| formula | symmetry | functional | result |
|---|---|---|---|
| tetragonal intermetallic NbMn2Ga5 | I4/mmm | DFT (r2SCAN) | ⟨q_Bader⟩(Nb) 0.72 e; ⟨q_Bader⟩(Mn) 0.28 e; ⟨q_Bader⟩(Ga) -0.25 e |
| orthorhombic cesium rubidium silver iodide (CsRbAg2I4) | I222 | r²SCAN+rVV10 | ⟨q_Bader⟩(Cs) 0.80 e; ⟨q_Bader⟩(Rb) 0.84 e; ⟨q_Bader⟩(Ag) 0.28 e; ⟨q_Bader⟩(I) -0.55 e |
| Fr5NaBr6 | C2/m | r²SCAN+rVV10 | ⟨q_Bader⟩(Fr) 0.84 e; ⟨q_Bader⟩(Na) 0.90 e; ⟨q_Bader⟩(Br) -0.85 e |
| orthorhombic intermetallic Zr2AuGa3 | Fmmm | DFT (r2SCAN) | ⟨q_Bader⟩(Zr) 1.40 e; ⟨q_Bader⟩(Au) -1.43 e; ⟨q_Bader⟩(Ga) -0.46 e |
| orthorhombic Cs3(BF4)F2 | Cmc21 | DFT (r2SCAN) | ⟨q_Bader⟩(Cs) 0.91 e; ⟨q_Bader⟩(B) 2.52 e; ⟨q_Bader⟩(F) -0.87 e |
| orthorhombic barium lutetium silver selenide (BaLuAgSe3) | Cmcm | r²SCAN+rVV10 | ⟨q_Bader⟩(Ag) 0.12 e; ⟨q_Bader⟩(Ba) 1.46 e; ⟨q_Bader⟩(Lu) 1.93 e; ⟨q_Bader⟩(Se) -1.17 e |
| TiCoCuZn | F-43m | DFT (r2SCAN) | ⟨q_Bader⟩(Ti) 1.35 e; ⟨q_Bader⟩(Co) -0.59 e; ⟨q_Bader⟩(Cu) -0.65 e; ⟨q_Bader⟩(Zn) -0.11 e |
| TiCu5Ga2 | P4/mmm | DFT (r2SCAN) | ⟨q_Bader⟩(Ti) 1.34 e; ⟨q_Bader⟩(Cu) -0.26 e; ⟨q_Bader⟩(Ga) -0.02 e |